LiHfRhPb (F-43m) / rVV10 / lowest zone-center optical phonon frequency (negative if imaginary): 122.8 cm^-1
rhombohedral Ag3In2Sn3 intermetallic (#166) / MACE-MPA-0 (machine-learned potential) / lowest zone-center optical phonon frequency (negative if imaginary): -47.10 cm^-1
tetragonal mercury molybdenum oxide HgMoO4 (#88) / r²SCAN+rVV10 / lowest zone-center optical phonon frequency (negative if imaginary): 75.98 cm^-1
triclinic C10H14O4Pt (#2), at 3 GPa / rVV10 / lowest zone-center optical phonon frequency (negative if imaginary): 86.93 cm^-1
orthorhombic ordered Mg0.5Zn0.5LaIn (#71) / DFT-PBEsol / lowest zone-center optical phonon frequency (negative if imaginary): 46.35 cm^-1
SrPtNi4 (P-6m2) / SevenNet-l3i5 (machine-learned potential) / lowest zone-center optical phonon frequency (negative if imaginary): 90.35 cm^-1
trigonal Ag2PdAl3 intermetallic (#156) / EAM (force field) (remark: doubtful: it relaxed to a cell whose proportions differ from the given one's by over 8%) / lowest zone-center optical phonon frequency (negative if imaginary): 33.96 cm^-1
trigonal zinc iridium fluoride ZnIrF6 (#163) / DFT-PBEsol / lowest zone-center optical phonon frequency (negative if imaginary): 76.13 cm^-1
TiSb2O6F2 (P-3m1) / SevenNet-0+D3(BJ) (machine-learned potential) (remark: doubtful: it relaxed to a cell whose proportions differ from the given one's by over 8%) / lowest zone-center optical phonon frequency (negative if imaginary): -93.76 cm^-1
trigonal niobium titanium oxide NbTi2O6 (#149) / SevenNet-l3i5 (machine-learned potential) / lowest zone-center optical phonon frequency (negative if imaginary): 53.13 cm^-1
NbSi5C6 (P-4m2) / PET-MAD-S 1.6 (machine-learned potential) / lowest zone-center optical phonon frequency (negative if imaginary): 126.1 cm^-1
rhombohedral platinum lead hydride PtPbH6 (#166) / PET-OMat-S (machine-learned potential) / lowest zone-center optical phonon frequency (negative if imaginary): -201.4 cm^-1